PBEsol+SOC gives Y2BiO2 (space group I4/mmm) a near-Fermi-level density of states (DOS, window half-width ≈ 0.2 eV) of 0.132 states/eV per atom.

OFR2 gives PtWS4 (space group R-3m) a near-Fermi-level density of states (DOS, window half-width ≈ 0.2 eV) of 0.204 states/eV per atom.

HSE06+D3(BJ) predicts that 2H-TaS2 (+2.4% uniaxial deformation along [1-100]) has a near-Fermi-level density of states (DOS, window half-width ≈ 0.2 eV) of 0.606 states/eV per atom, a strain energy of 6.635 meV/atom and a uniaxial normal stress (compression negative) of 4.790 GPa.

DFT-PBEsol gives Zr3Co2Cu (space group #123) (-0.5% equibiaxial strain in (001)) a near-Fermi-level density of states (DOS, window half-width ≈ 0.2 eV) of 0.981 states/eV per atom, a strain energy of 0.717 meV/atom and a mean in-plane stress σ_∥ (positive = tensile) of -0.912 GPa.

vdW-DF-cx predicts that TiNbSb (space group #107) has a near-Fermi-level density of states (DOS, window half-width ≈ 0.2 eV) of 0.622 states/eV per atom, an average v_F of 3.650 10⁵ m/s, an isotropic shear modulus μ (Hill approximation) of 80.64 GPa, a Hill Young's modulus E_H of 204.7 GPa, a C11 of 228.0 GPa and a C12 of 109.3 GPa.

DFT (LDA) predicts that Pd4AuCuSn2 (space group #47) (-3% equibiaxial strain in (001)) has a near-Fermi-level density of states (DOS, window half-width ≈ 0.2 eV) of 0.531 states/eV per atom, a strain energy of 17.47 meV/atom and a mean in-plane stress σ_∥ (positive = tensile) of -6.753 GPa.

HSEsol gives MgSc2Ni (space group #123) a near-Fermi-level density of states (DOS, window half-width ≈ 0.2 eV) of 0.499 states/eV per atom and an average v_F of 6.574 10⁵ m/s.

DFT-PBEsol predicts that CaRh3Ge2 (space group #191) (-3% uniaxial deformation along [0001]) (remark: doubtful: the k-mesh, or the interpolation on it, may be too coarse) has a near-Fermi-level density of states (DOS, window half-width ≈ 0.2 eV) of 0.311 states/eV per atom.

DFT (LDA) gives ScSe3 (space group #63) (ε = +2.4% along [010], all other strain components zero) a near-Fermi-level density of states (DOS, window half-width ≈ 0.2 eV) of 0.192 states/eV per atom.

DFT-PBEsol predicts that Fe2Pd2Ni5 (space group #12) (+1.5% equibiaxial strain in (010)) has a near-Fermi-level density of states (DOS, window half-width ≈ 0.2 eV) of 0.838 states/eV per atom, a spin polarisation in the vicinity of the Fermi level of -61.29 %, a largest single-site spin moment (m_max) of 2.905 Bohr magnetons, a strain energy of 3.363 meV/atom and a mean in-plane stress σ_∥ (positive = tensile) of 2.901 GPa.

r2SCAN+rVV10 gives Mg2Ga (space group #189) a near-Fermi-level density of states (DOS, window half-width ≈ 0.2 eV) of 0.292 states/eV per atom.

DFT-r2SCAN predicts that Cu4PdSn (space group C2) has a near-Fermi-level density of states (DOS, window half-width ≈ 0.2 eV) of 0.303 states/eV per atom.